Simulation summary

Σ19 (32-50)[0001] symmetric tilt grain boundary in hcp Hf by r²SCAN (remark: may depend on the cell's size) → minimum Hf-Hf internuclear distance 2.84 Å
Hf3Si2 [P4/mbm] by rev-vdW-DF2 → closest Hf–Hf separation 3.167 Å, shortest Hf-Si interatomic distance 2.709 Å, closest Si–Si separation 2.459 Å